{"compound": "epsilon-indium monoselenide", "method": "r²SCAN+rVV10", "hole mass (harmonic mean over directions) [m_e]": 0.182, "experiment": "InSe (γ, R3m): hole mass 0.17 m_e (along c, photoluminescence)"}
{"compound": "In5Ga3Te2Se2S4", "space_group": "P3m1", "method": "r²SCAN+D3(BJ)-ATM", "hole mass (harmonic mean over directions) [m_e]": 0.337}
{"compound": "GeSb2Se4", "space_group": "R3m", "method": "AM05", "remark": "doubtful: the gap is so narrow that the bands may be inverted", "hole mass (harmonic mean over directions) [m_e]": 0.175}
{"compound": "SnGe2SiO8", "space_group": "C2", "method": "DFT-PBEsol", "hole mass (harmonic mean over directions) [m_e]": 3.209}
{"compound": "MgCdAl3GaO8", "space_group": "R3m", "method": "DFT-PBEsol", "remark": "doubtful", "hole mass (harmonic mean over directions) [m_e]": 1.227}
{"compound": "WMoS2Se2", "space_group": "Cm", "method": "SCAN", "hole mass (harmonic mean over directions) [m_e]": 0.794}
{"compound": "FeTeS", "space_group": "Pmn21", "method": "DFT-r2SCAN", "hole mass (harmonic mean over directions) [m_e]": 0.762, "shear modulus (Hill average) [GPa]": 93.55, "Young's modulus (Hill average) [GPa]": 221.3, "Poisson's ratio (Hill average)": 0.183, "longitudinal speed of sound in a polycrystal [km/s]": 5.908}
{"compound": "CuAg3SO", "space_group": "R3m", "method": "DFT-PBE", "hole mass (harmonic mean over directions) [m_e]": 0.473, "shear modulus (Hill average) [GPa]": 2.57, "Young's modulus (Hill average) [GPa]": 7.59, "highest zone-centre vibration of the computed cell [cm⁻¹]": 574.2, "energy of mixing from Ag4SO and Cu4SO in the P-43m structure [meV/atom]": -14.40, "Poisson's ratio (Hill average)": 0.478}
{"compound": "GaAl4As4P", "space_group": "I-4", "method": "DFT-PBEsol", "hole mass (harmonic mean over directions) [m_e]": 0.231, "energy of mixing from GaAl4As5 and GaAl4P5 in the I-4 structure [meV/atom]": 0.044}
{"compound": "monoclinic GeAs", "space_group": "C2/m", "method": "DFT (LDA)", "remark": "doubtful: the gap is so narrow that the bands may be inverted", "hole mass (harmonic mean over directions) [m_e]": 0.237}
{"compound": "ordered MoS1.5Se0.5", "space_group": "Cm", "system": "nanosheet, 1 monolayer", "method": "GLLB-SC", "hole mass (harmonic mean over directions) [m_e]": 0.584}
{"compound": "PtSTe", "system": "nanosheet", "method": "DFT-PBE", "remark": "doubtful", "hole mass (harmonic mean over directions) [m_e]": 1.072}